First-principles data

compound; symmetry; method; remark; formation energy [eV/atom]
orthorhombic MgIn2ZrN4; Pmm2; DFT (LDA); doubtful: it includes the strain energy of another functional's geometry; -1.0
CsRbAgBi; Ama2; optB88-vdW; -; -0.5
trigonal Y2ZrN3; P-3m1; DFT-HSE06; doubtful: it includes the strain energy of another functional's geometry; -1.9
trigonal Al8P3Sb5; P3m1; DFT-r2SCAN; -; -0.3
tetragonal Ca2ScTaO6; P4/mmm; DFT-r2SCAN; -; -3.4
cubic Ru3Ge; Fm-3m; DFT-r2SCAN; doubtful; 0.1
orthorhombic In2GaAs3; Immm; DFT-r2SCAN; -; -0.1
SrAg2SnS3Se; P21; vdW-DF-cx; doubtful: it includes the strain energy of another functional's geometry; -0.8